DFT results

## HfAgIn2 (P4/mmm)
DFT-r2SCAN results
mean Bader charge (Hf): 0.79 e
mean Bader charge (Ag): -0.29 e
mean Bader charge (In): -0.25 e

## Rb3WF8 (Cmc2_1)
r2SCAN+U results
magnetisation: 0.056 T

## monoclinic tungstia (P2_1/c)
DFT-HSE06 results
computed band gap: 2.93 eV
experimental value: band gap 2.75 eV (crystalline)

## Mg5Ir2 (P6_3/mmc)
DFT-r2SCAN results
formation energy: -0.35 eV per atom

## CuTi2S4 (R-3m)
DFT-r2SCAN results
magnetic moment: 0.14 μB per atom

## Cu2MnSiSe4 (I-42m)
DFT-r2SCAN results
electron density of states mass: 0.35 m_e
effective density of conduction states at 300 K: 5.2e+18 per cm³
distance to the next conduction band of its spin: 0.64 eV
hole mass: 1.4 m_e
hole density of states mass: 2.6 m_e
effective density of valence states at 300 K: 1e+20 per cm³

## Mn2Ni3Si (P6_3/mmc)
DFT-r2SCAN results
electrons per atom (filled shells, Mn 3d): 5.5
band centre from the Fermi level (filled shells, Mn 3d): -3.11 eV
electrons per atom (filled shells, Ni 3d): 8.9
band centre from the Fermi level (filled shells, Ni 3d): -2.21 eV
electrons per atom (filled shells, Si 3p): 3.3
band centre from the Fermi level (filled shells, Si 3p): -4.57 eV

## CaIn2F8 (C2/m)
DFT-HSE06 results
computed band gap: 6.04 eV

## Ca4LaMg5 (P4/mmm)
DFT-r2SCAN results
elastic constant (C11): 35.7 GPa
elastic constant (C12): 24.2 GPa
elastic constant (C13): 22.9 GPa
elastic constant (C33): 37.2 GPa
elastic constant (C44): 28.3 GPa
elastic constant (C66): 29.1 GPa

## CoU2O6 (P321)
r2SCAN+U results
electron density of states mass: 20 m_e
effective density of conduction states at 300 K: 2.2e+21 per cm³
distance to the next conduction band of its spin: 0.00 eV
distance to the conduction bottom of the other spin: 0.02 eV
hole density of states mass: 24 m_e
effective density of valence states at 300 K: 2.9e+21 per cm³

## C12H10CoKN10 (C2/c)
r2SCAN+rVV10 results
electrons per atom (filled shells, N 2p): 3.6
band centre from the valence band top (filled shells, N 2p): -3.46 eV
electrons per atom (filled shells, H 1s): 0.6
band centre from the valence band top (filled shells, H 1s): -7.06 eV

## NbPd4Pt2 (P1)
DFT-r2SCAN results
mean Bader charge (Nb): 1.62 e
mean Bader charge (Pd): -0.19 e
mean Bader charge (Pt): -0.42 e